Mg5Zr4, (101) film, about 8 Å thick ({103} on the underlying tetragonal axes), with Cd for the outermost Mg / DFT (r2SCAN) / average DOS within approximately ±0.2 eV of the Fermi level 0.754 states/eV per atom
tetragonal Ti₂TaGe₂ (titanium tantalum germanide) (space group P4/mbm) / r2SCAN+D3(BJ)-ATM / average DOS within approximately ±0.2 eV of the Fermi level 0.407 states/eV per atom
monoclinic Pt₅PdCu₆ intermetallic (space group P2/m), (001) surface plane, 19.5-Å-thick slab / vdW-DF2 / average DOS within approximately ±0.2 eV of the Fermi level 0.879 states/eV per atom
tetragonal SrNi₄Ga₂ intermetallic (space group I4/mcm), (101) surface plane, 13.1-Å-thick slab / r2SCAN+rVV10 / average DOS within approximately ±0.2 eV of the Fermi level 0.737 states/eV per atom